Task: estimate the rev-vdW-DF2 result for CaMgP2TeSe5 (P1).
Answer: energy of mixing from CaMgP2Se6 and CaMgP2Te6 in the R3 structure 6.184 meV/atom